First-principles data

We ran DFT (PBEsol) on the band of the C-C stretch of CH bonded to two C and Ru (mixed with the bend of CH bonded to two C and Ru; the higher in wavenumber of 2 such; 2 modes per cell) at the reacting site after the step O-H* + RuCp2 → O-Ru(C5H5)* + CpH on hydroxylated α-cristobalite SiO$_2$(101) (single silanols, 4.9 OH/nm²) (in-plane cell area of 1.6 nm²) (remark: the product may have lower forms) and found that its average length of the stretching bonds is 1.440 angstrom.